Calculated properties

Compound & Symmetry & Method & Result \\
\hline
Tl2InBr3 & R-3c & r²SCAN+rVV10 shifted to the HSE06 gap & calculated offset of the absorption onset above the band gap 0.20 eV; threshold energy for direct absorption of 10 per micrometer 3.31 eV; 589 nm absorption coefficient due to k-conserving transitions 1.2 per μm; ideal solar conversion efficiency of a 0.5 micron thick PV cell without phonon-assisted absorption 19.4 % \\
LaCH & C2/m & r2SCAN meta-GGA & ε1 at 633 nm -2.5; imaginary part of the dielectric function at 633 nm 6.0 \\
Zn₃CaGe₂ & C2/m & r2SCAN meta-GGA & PDOS(EF) of calcium 3d orbitals per eV per atom of Ca 0.15; PDOS(EF) of zinc 3d orbitals per eV per atom of Zn 0.008; PDOS(EF) of germanium 4s orbitals per eV per atom of Ge 0.040; PDOS(EF) of germanium 4p orbitals per eV per atom of Ge 0.22 \\
In₄Ir₂La₃ & P6̄ & r2SCAN meta-GGA & optical absorption per unit volume of a small spherical particle in water between 400 and 700 nm 15 μm²/μm³; optical absorption per unit volume of a small spherical particle in water between 700 and 1350 nm 5.6 μm²/μm³ \\